When rhombohedral ScGaO2 in R-3m, rhombohedral is calculated with HSE06, the computed band gap is 0.00 eV.
We ran r²SCAN on orthorhombic CrMn3Al2B4 in Pmm2, orthorhombic and found that its computed band gap is 0.00 eV.